First-principles data

## PdRh₃Ni₄As₂P₂ (Pmm2)
PBEsol results
density of states within about 0.4 eV of the Fermi level: 0.384 states/eV per atom
energy relative to the I4mm order: 1.032 meV/atom